Simulation summary

HSE predicts that rhombohedral InO12P3Ti2 (R-3c) has a computed Eg (direct) of 3.02 eV, a volumetric mass density of 3.48 g/cm3 and an E_compound − E_competing phases of -11 meV per atom.
r²SCAN gives the (0001) face of rhombohedral P2TaTi (R-3m) an E_vac − EF of 5.40 eV.
r²SCAN gives Pt8Al (P-31m) a total magnetic moment per atom of 0.00 μ_B/atom.
r2SCAN+U gives monoclinic Mo3Ni2O12 (C2/c) a rigidity modulus of 25 GPa and an E-modulus of 62 GPa.
r2SCAN+rVV10 predicts that orthorhombic CsLi3MgTe3 (Cmme) has a B0 of 22 GPa.
HSE gives orthorhombic BIn3O6 (Pnma) a computed VBM–CBM gap of 3.27 eV.
r2SCAN+rVV10 gives orthorhombic Bi3Rh2Sr3 (Cmcm) a mean formation energy of a set of vacancies of 1.38 eV.
When PdTe2 (P-3m1) is measured, the density is 8.3 g/cm³ (Cd(OH)2 (C6) type, single crystal, X-ray density). r2SCAN+rVV10 gives trigonal PdTe2 (palladium ditelluride) (P-3m1) a volumetric mass density of 8.18 g/cm3, a crystal binding energy relative to isolated atoms of 3.50 eV/atom and an electronic DOS g(EF) of 0.473 per eV per atom.
GGA-PBEsol gives BaNiC2 (I-4m2) an E_form of 0.03 eV/atom.
r2SCAN+rVV10 gives trigonal Hf5O12Rb2Tl2 (P-3) an E_form of -3.02 eV/atom.
r²SCAN predicts that the (001) face of tetragonal AgCr8Ir4Mg2Pd9 (P4/mmm) has a ΔE_ads of undissociated CO2 at the r²SCAN level of -0.85 eV.
r2SCAN+rVV10 gives orthorhombic Sc2Se2Te (Immm) a volumetric mass density of 4.70 g/cm3, an E_compound − E_competing phases of 33 meV per atom and a crystal binding energy relative to isolated atoms of 5.03 eV/atom.